Task: estimate the r²SCAN+rVV10 result for (S8)3(AsI3) in R3m, rhombohedral.
Answer: band gap pressure coefficient -3.3 meV/GPa, calculated hydrostatic deformation potential of the gap (dE_g/dlnV) 0.04 eV, calculated dE_g^dir/d ln V 0.47 eV and B 11.0 GPa